rSCAN run on rhombohedral In2Al2Sb3As (space group R3m) (remark: doubtful: it includes the strain energy of another functional's geometry) finished: ΔE_f = -0.29 eV atom⁻¹